{"formula": "cubic CuAl2O4", "sg": "Fd-3m, #227", "xc": "r2SCAN+D3(BJ)-ATM", "magnetization M [μB/atom]": 0.14}
{"formula": "D019 Fe3Ga", "sg": "P63/mmc", "case": "+1.6% uniaxial strain along [0001]", "xc": "DFT-r2SCAN", "magnetization M [μB/atom]": 1.85}